Q: What does r²SCAN give for tetragonal MoN6W2 in I41/amd?
A: The bulk elastic modulus is 111 GPa.

Q: What does r²SCAN give for BiInO4 in P21/c?
A: The bulk elastic modulus is 152 GPa.